DFT results

r2SCAN+D3(BJ) run on PtNO2F6 [Cmmm] finished: lowest optical-branch frequency at the BZ center (negative for an imaginary mode) = -318.7 cm-1
r2SCAN meta-GGA run on Hf3C [Immm], on the lattice of Ti3C finished: lowest optical-branch frequency at the BZ center (negative for an imaginary mode) = 122.2 cm-1
r2SCAN meta-GGA run on Heusler TiRu2Sn [Fm-3m] finished: lowest optical-branch frequency at the BZ center (negative for an imaginary mode) = 213.0 cm-1
Stillinger-Weber (force field) run on HgCdS2 [Cm] finished: lowest optical-branch frequency at the BZ center (negative for an imaginary mode) = 64.96 cm-1
HSE06 hybrid DFT run on β1-Cu3Al [Fm-3m], +2% [001] uniaxial strain, lateral dimensions fixed finished: lowest optical-branch frequency at the BZ center (negative for an imaginary mode) = 144.9 cm-1
r2SCAN meta-GGA run on InGaAl3Sb5 [Imm2] finished: lowest optical-branch frequency at the BZ center (negative for an imaginary mode) = 41.55 cm-1
rVV10 run on orthorhombic gold difluoride (AuF2) [Cmce], +2% [001] uniaxial strain, lateral dimensions fixed finished: lowest optical-branch frequency at the BZ center (negative for an imaginary mode) = 46.97 cm-1
DFT (PBEsol) run on tetragonal TaNiCuSi2 [I-4m2] finished: lowest optical-branch frequency at the BZ center (negative for an imaginary mode) = 138.7 cm-1
PET-OMAD-S (machine-learned potential) run on orthorhombic In3Ga2AlAs6 [C222] finished: lowest optical-branch frequency at the BZ center (negative for an imaginary mode) = 52.64 cm-1, average κL at 300 K = 12.80 W/m-K, average lattice thermal conductivity of the isotopically pure crystal at 300 K = 12.84 W/m-K
DFT (PBEsol) run on monoclinic CsRbSn2O3 [C2], at the lattice parameters of CsKSn2O3 finished: lowest optical-branch frequency at the BZ center (negative for an imaginary mode) = 63.69 cm-1
MACE-MPA-0+D3(BJ) (machine-learned potential) run on trigonal Li2H6PtO6 [P-3], -2.25% (0001) biaxial strain, out-of-plane dimension fixed finished: lowest optical-branch frequency at the BZ center (negative for an imaginary mode) = 199.9 cm-1
SevenNet-l3i5 (machine-learned potential) run on AlNiCu4 [P4/mmm] finished: lowest optical-branch frequency at the BZ center (negative for an imaginary mode) = 99.42 cm-1
PET-OMAD-S (machine-learned potential) run on monoclinic Ba3SSe2 [C2/c] finished: lowest optical-branch frequency at the BZ center (negative for an imaginary mode) = 61.95 cm-1, average κL at 300 K = 3.236 W/m-K, average lattice thermal conductivity of the isotopically pure crystal at 300 K = 3.254 W/m-K
BEEF-vdW run on trigonal Cu2ThBr6 [P-31m] finished: lowest optical-branch frequency at the BZ center (negative for an imaginary mode) = -44.74 cm-1
PET-OMat-S (machine-learned potential) run on cubic Re3Ga [Fm-3m] finished: lowest optical-branch frequency at the BZ center (negative for an imaginary mode) = 27.87 cm-1
r2SCAN meta-GGA run on trigonal LaZrCo2Ga2 [P-3m1] finished: lowest optical-branch frequency at the BZ center (negative for an imaginary mode) = 90.55 cm-1
SevenNet-0 (machine-learned potential) run on monoclinic SnSi3 [Cm] finished: lowest optical-branch frequency at the BZ center (negative for an imaginary mode) = 74.56 cm-1
HSE06 hybrid DFT run on tetragonal Ta3In [P4/mmm], under biaxial strain of +2.4% in the (100) plane finished: lowest optical-branch frequency at the BZ center (negative for an imaginary mode) = 101.5 cm-1
PET-MAD-S 1.6 (machine-learned potential) run on monoclinic Fr2Li3Cl5 [C2/m] finished: lowest optical-branch frequency at the BZ center (negative for an imaginary mode) = 36.32 cm-1
r2SCAN meta-GGA run on orthorhombic barium peroxide (BaO2) [Immm] finished: lowest optical-branch frequency at the BZ center (negative for an imaginary mode) = 93.90 cm-1
DFT (PBEsol) run on CsOsF6 [R-3m] finished: lowest optical-branch frequency at the BZ center (negative for an imaginary mode) = -27.28 cm-1
HSE03 run on HfTiMnAu [P4mm] finished: lowest optical-branch frequency at the BZ center (negative for an imaginary mode) = 90.25 cm-1
Stillinger-Weber (force field) run on CdHg5S4Te2 [P3m1] finished: lowest optical-branch frequency at the BZ center (negative for an imaginary mode) = 23.41 cm-1
DFT (PBEsol) run on trigonal CaMn2As2 [P-3m1], under biaxial strain of +3% in the (0001) plane (remark: not the ground state) finished: lowest optical-branch frequency at the BZ center (negative for an imaginary mode) = 91.78 cm-1